{"compound": "Zn2VO(PO4)2", "space_group": "I4cm", "system": "Zn 2p core level, reference: zinc, in space group 194", "method": "r2SCAN", "binding energy from the valence band top [eV]": 1021.45, "binding energy shift [eV]": -0.35, "initial state part of the shift [eV]": -3.03, "screening part of the shift [eV]": 2.68}
{"compound": "Cl3 La3 O6 U1", "space_group": "P63/m, #176", "system": "at 600 K", "method": "r2SCAN", "cubic forces at classical thermal displacements percent of harmonic": 19, "four phonon percent of heat carrying phonons scattering": 13, "tunnelling percent of conductivity": 41}
{"compound": "Ca4 O6 Pd1", "space_group": "R-3c, #167", "system": "at 300 K", "method": "r2SCAN", "lattice thermal conductivity (a) [W/(m K)]": 3.4, "lattice thermal conductivity (b) [W/(m K)]": 3.4, "lattice thermal conductivity (c) [W/(m K)]": 5.4}
{"compound": "Ga1 O9 P3", "space_group": "Cc, #9", "method": "r2SCAN", "remark": "signs depend on the cell's orientation", "piezoelectric stress coefficient (e11) [C/m²]": 0.08, "piezoelectric stress coefficient (e12) [C/m²]": 0.13, "piezoelectric stress coefficient (e13) [C/m²]": 0.09, "piezoelectric stress coefficient (e15) [C/m²]": 0.03, "piezoelectric stress coefficient (e24) [C/m²]": -0.07, "piezoelectric stress coefficient (e26) [C/m²]": 0.03}
{"compound": "melilite-type Na2ZnV2O7", "system": "CB electrons", "method": "HSE06 with spin–orbit coupling", "remark": "The electrons are so heavy that they may hop rather than move in bands, which the calculation assumes", "Seebeck coefficient at 600 K (doping 1e+18 per cm³) [μV/K]": -828, "Seebeck coefficient at 600 K (doping 1e+19 per cm³) [μV/K]": -630, "Seebeck coefficient at 600 K (doping 1e+20 per cm³) [μV/K]": -431, "Seebeck coefficient at 600 K (doping 1e+21 per cm³) [μV/K]": -228}
{"compound": "SrCaCuO3", "space_group": "C2/m", "system": "at 300 K", "method": "r2SCAN", "lattice thermal conductivity [W/(m K)]": 6.5, "isotopically pure lattice thermal conductivity [W/(m K)]": 6.6, "lattice thermal conductivity in 100 nm grains [W/(m K)]": 4.6, "lattice thermal diffusivity [mm²/s]": 2.5, "isochoric heat capacity [MJ/(m³ K)]": 2.61, "heat capacity weighted anharmonic linewidth percent of frequency": 2.2}
{"compound": "Ba1 Nd2 O5 Pd1", "space_group": "P4/mbm, #127", "method": "r2SCAN", "mean on site force constant (Ba) [N/m]": 73, "mean on site force constant (Nd) [N/m]": 218, "mean on site force constant (Pd) [N/m]": 387, "mean on site force constant (O) [N/m]": 156}
{"compound": "Ag1 Co1 O4 Pd1", "space_group": "Imma, #74", "method": "r2SCAN+U", "remark": "without LO-TO splitting", "highest zone-center phonon frequency [cm-1]": 648}
{"compound": "CrSi2-type WAl2", "system": "Al(2p) photoemission peak, reference: aluminium, in space group 225", "method": "r2SCAN", "binding energy from the Fermi level [eV]": 71.31, "binding energy shift [eV]": -1.39, "initial state part of the shift [eV]": -1.63, "screening part of the shift [eV]": 0.25}
{"compound": "Ca1 Cu3 Ga2 O12 Ta2", "space_group": "Pn-3, #201", "system": "at 600 K", "method": "r2SCAN", "frequency below which heat is carried (50%) [cm-1]": 63, "frequency below which heat is carried (90%) [cm-1]": 172}
{"compound": "O6 Sc2 W1", "space_group": "P321, #150", "system": "at 300 K", "method": "r2SCAN", "frequency below which heat is carried in 100 nm grains (50%) [cm-1]": 59, "frequency below which heat is carried in 100 nm grains (90%) [cm-1]": 224}
{"compound": "Bi1 La1 O1 Se2", "space_group": "P4/nmm, #129", "method": "r2SCAN with spin–orbit coupling", "remark": "The undoped crystal's own electrons and holes change the coefficient by 10 μV/K or more up to 10¹⁹ per cm³ at 600 K and up to 10²⁰ at 900 K, and the second set's often at heavier doping and lower temperature too. Those values, of which some even have their sign reversed, hang on the gap, and on giving electrons and holes the same relaxation time. r2SCAN usually makes a gap too narrow. HSE06 gives these bands a gap of 0.44 eV", "undoped Seebeck coefficient (a, 300 K) [μV/K]": -217, "undoped Seebeck coefficient (a, 600 K) [μV/K]": -145, "undoped Seebeck coefficient (a, 900 K) [μV/K]": -124, "undoped Seebeck coefficient (c, 300 K) [μV/K]": 248, "undoped Seebeck coefficient (c, 600 K) [μV/K]": 397, "undoped Seebeck coefficient (c, 900 K) [μV/K]": 464}
{"compound": "α-Mg2C3", "method": "r2SCAN", "mean phonon frequency (Mg) [cm-1]": 280, "mean phonon frequency (C) [cm-1]": 678}
{"compound": "Cu4 Hf1 S4", "space_group": "I-42m, #121", "method": "r2SCAN", "highest polar longitudinal frequency [cm-1]": 418}
{"compound": "S3 Y2", "space_group": "Pnma, #62", "system": "CB electrons", "method": "HSE06 with spin–orbit coupling", "highest power factor over relaxation time (300 K) [×10¹⁰ W/(m K² s)]": 2.9, "highest power factor over relaxation time (600 K) [×10¹⁰ W/(m K² s)]": 8.0, "highest power factor over relaxation time (900 K) [×10¹⁰ W/(m K² s)]": 14}
{"compound": "CaZr(SO4)3", "space_group": "R3c", "method": "r2SCAN", "static dielectric constant": 7.2}